First-principles data

| formula | symmetry | case | method | remark | surface energy per unit area [J/m^2] |
|---|---|---|---|---|---|
| PbCl2-type SnCl2 | - | (102) facet | r2SCAN+rVV10 | - | 0.22 |
| W(N3)6 | P-3, No. 147 | (21-30) facet | r2SCAN+rVV10 | perhaps lowered by a distortion | 0.12 |
| Al35P36H3 | P3m1 | (01-12) surface | DFT (r2SCAN) | may be polar | 1.22 |
| Sr2PI | R-3m, No. 166 | (10-17) facet | DFT (r2SCAN) | - | 0.42 |
| C49O | R3m, No. 160 | (11-20) facet | DFT (r2SCAN) | - | 4.04 |
| KCu3O4 | P4/mmm, No. 123 | (001) facet | r2SCAN+U+rVV10 | may be polar | 0.61 |
| Ti6O7N3 | Cm, No. 8 | (20-3) facet | DFT (r2SCAN) | - | 1.04 |
| Zr15WN16 | Im-3m, No. 229 | (100) facet | DFT (r2SCAN) | - | 1.56 |
| CsGaTe2 | C2/c | (100) surface | r2SCAN+rVV10 | - | 0.26 |
| IrPS | P213 | (210) surface | r2SCAN+rVV10 | - | 2.40 |
| Ta3AlSi5 | C2, No. 5 | (110) facet | DFT (PBEsol) | - | 2.47 |
| TiMo3C4 | Pm, No. 6 | (11-1) facet | DFT (r2SCAN) | - | 2.36 |
| Sr3Sn4Se | I4/mcm, No. 140 | (100) facet | r2SCAN+rVV10 | perhaps lowered by a distortion | 0.75 |
| Sr3CaTa2O9 | P2_1/c, No. 14 | (100) facet | DFT (r2SCAN) | perhaps lowered by a distortion | 1.27 |
| Sr3Ca9N8 | R-3 | (11-20) surface | r2SCAN+U | - | 0.88 |
| Mn2Co12Ir12B | P3 | (10-10) surface | DFT (r2SCAN) | - | 2.38 |